Calculated properties

Crystal; Space group; Case; Functional; Remark; Result
hexagonal lanthanum oxide; #164; copper atom occupying a lanthanum lattice site, charge -1, spin 1/2, about Cs symmetry, nucleus: La with 7 O at 2.35 to 2.77 Å, 3.31 Å from the atom with the most spin, mean of 2 alike; HSE06; -; "atomic spin population (Voronoi partitioning) -0.001 electrons; d contribution to the site's PAW-sphere spin magnetisation -0.001 electrons"
4H-SiC; P63mc; C on Si's site next to Cl on C's site, 4H polytype, charge +2, spin 1/2, on the hexagonal site of Si and the quasi-cubic site of C, about Cs symmetry, nucleus: C with 1 C at 1.57 Å and 3 Si at 1.91 to 1.95 Å, 1.57 Å from the atom with the most spin, mean of 2 alike; r²SCAN on HSE06 geometries; -; atomic spin population (Voronoi partitioning) 0.010 electrons
HZO; #7; fluorine–tungsten complex (F_O–W_Hf), polar orthorhombic phase, Hf and Zr in alternate (001) planes, charge +1, spin 1, on the O site with 2 Hf and 1 Zr at a mean 2.11 Å, about C1 symmetry, nucleus: Hf with 7 O at 2.03 to 2.24 Å, 3.42 Å from the atom with the most spin; PBEsol on HSE06 geometries; -; atomic spin population (Voronoi partitioning) 0.006 electrons
zinc blende SiGe; -; cobalt atom occupying a silicon lattice site, an ordered alloy, charge -1, spin 1, about Cs symmetry, nucleus: Si with 4 Ge at 2.41 to 2.42 Å, 3.9 Å from the atom with the most spin, mean of 2 alike; PBEsol on HSE06 geometries; -; atomic spin population (Voronoi partitioning) 0.005 electrons
monoclinic gallium oxide; -; carbon–tin complex (C_O–Sn_Ga), charge 0, spin 1/2, on the Ga site with 6 O at a mean 2.00 Å and the O site with 3 Ga at a mean 1.87 Å, about Cs symmetry, nucleus: Sn with 1 C at 2.01 Å and 5 O at 2.05 to 2.18 Å, part of the defect, 2.01 Å from the atom with the most spin; PBEsol on HSE06 geometries; this charge is never the stable one; atomic spin population (Voronoi partitioning) 0.010 electrons
monoclinic hafnium oxide; #14; lanthanum–yttrium complex (La_Hf–Y_Hf), charge -1, spin 1/2, about C1 symmetry, nucleus: La with 7 O at 2.24 to 2.44 Å, part of the defect, 2.3 Å from the atom with the most spin; HSE06; this charge is never the stable one; "atomic spin population (Voronoi partitioning) 0.033 electrons; PAW-sphere s spin population of the atom 0.004 electrons; integrated p spin density inside the atomic PAW sphere 0.021 electrons; d contribution to the site's PAW-sphere spin magnetisation 0.006 electrons; atomic f spin population ρf (PAW sphere) 0.004 electrons"
diamond cubic silicon; -; gold–germanium complex (Au_Si–Ge_Si), charge 0, spin 3/2, about C3v symmetry, nucleus: Au with 3 Si at 2.42 Å and 1 Ge at 2.52 Å, part of the defect and with the most spin; DD-PBE0 on HSE06 geometries; the ground state is unsure; atomic spin population (Voronoi partitioning) 0.500 electrons
zircon-type hafnium silicate; -; copper atom occupying a hafnium lattice site, charge -2, spin 1/2, about C2v symmetry, nucleus: Hf with 8 O at 2.01 to 2.30 Å, 3.57 Å from the atom with the most spin, mean of 2 alike; PBEsol on HSE06 geometries; -; atomic spin population (Voronoi partitioning) 0.000 electrons
tetragonal strontium titanate; #140; chromium atom occupying a titanium lattice site, charge -1, spin 3/2, about C1 symmetry, nucleus: Cr with 6 O at 1.97 to 1.99 Å, part of the defect and with the most spin; PBEsol on HSE06 geometries; "some of the distortion may be the host's own; its structure isn't quite that of the measured centre"; atomic spin population (Voronoi partitioning) 2.492 electrons
baddeleyite (zirconia); -; platinum atom occupying a zirconium lattice site, charge -1, spin 1/2, about C1 symmetry, nucleus: Zr with 7 O at 1.99 to 2.32 Å, 3.97 Å from the atom with the most spin; DD-PBE0 on HSE06 geometries; this charge is never the stable one; atomic spin population (Voronoi partitioning) 0.015 electrons
β-silicon nitride; #176; silver atom occupying a silicon lattice site, charge 0, spin 3/2, about Cs symmetry, nucleus: Ag with 4 N at 1.97 to 2.05 Å, part of the defect, 1.97 Å from the atom with the most spin; DD-PBE0 on HSE06 geometries; -; atomic spin population (Voronoi partitioning) 0.723 electrons
B1 magnesium oxide; -; scandium–titanium complex (Sc_Mg–Ti_Mg), charge +1, spin 1, about C2v symmetry, nucleus: Sc with 6 O at 2.10 to 2.13 Å, part of the defect, 2.88 Å from the atom with the most spin; r²SCAN on HSE06 geometries; -; atomic spin population (Voronoi partitioning) 0.173 electrons
C-type yttrium oxide; -; zirconium–vacancy complex (Zr_Y–Vac_Y), charge -1, spin 1/2, on the Y site with 6 O at a mean 2.28 Å and the Y site with 6 O at a mean 2.28 Å, about C1 symmetry, nucleus: Y with 6 O at 2.20 to 2.37 Å, 2.28 Å from the atom with the most spin; PBEsol on HSE06 geometries; this charge is never the stable one; atomic spin population (Voronoi partitioning) -0.010 electrons
carbon; #227; beryllium on a lattice site, charge -1, spin 1/2, about C3v symmetry, nucleus: C with 4 C at 1.53 to 1.55 Å, 4.02 Å from the atom with the most spin, mean of 3 alike; r²SCAN on HSE06 geometries; -; atomic spin population (Voronoi partitioning) 0.019 electrons
low quartz (silica); -; carbon–sulfur complex (C_Si–S_O), charge -1, spin 1/2, about C1 symmetry, nucleus: Si with 4 O at 1.60 to 1.62 Å, 2.71 Å from the atom with the most spin; HSE06; a lower, rearranged state exists; "atomic spin population (Voronoi partitioning) 0.006 electrons; PAW-sphere s spin population of the atom 0.001 electrons; integrated p spin density inside the atomic PAW sphere 0.003 electrons; d contribution to the site's PAW-sphere spin magnetisation 0.002 electrons"
diamond-cubic germanium; -; nitrogen–vacancy complex (N_Ge–Vac_Ge), at the measured lattice, charge -2, spin 1/2, about Cs symmetry, nucleus: Ge with 4 Ge at 2.45 to 2.47 Å, 4.28 Å from the atom with the most spin, mean of 2 alike; r²SCAN on HSE06 geometries; "probably depends on the cell's size; sensitive to the k-mesh"; atomic spin population (Voronoi partitioning) 0.021 electrons